First-principles data

Q: What does transition-state theory on r²SCAN+rVV10 give for the reaction O-Mn(C5H5)* + H2S → O-Mn(SH)* + CpH (co-reactant's ligand exchange; following O-H* + MnCp2 → O-Mn(C5H5)* + CpH; the grafted Mn is bonded to one O and one OH of the surface) on hydroxylated α-cristobalite SiO₂(101) with 4.9 single silanols per nm² (1.63 nm² surface cell) (remark: this method missed its lab check on barriers; the reference surface isn't in its lowest form; the reference surface relaxed to a lower form)?
A: The log10(rate/s⁻¹) per free site from the gas at 1 Torr, 100 °C is 4.3, the log10(rate/s⁻¹) per free site from the gas at 1 Torr, 200 °C is 3.8, the log10(rate/s⁻¹) per free site from the gas at 1 Torr, 300 °C is 3.5, the log10(rate/s⁻¹) per free site from the gas at 1 Torr, 400 °C is 3.3, the log k (base 10, s⁻¹) referenced to the adsorbed state, T = 100 °C is 8.2 and the log k (base 10, s⁻¹) referenced to the adsorbed state, T = 200 °C is 9.0.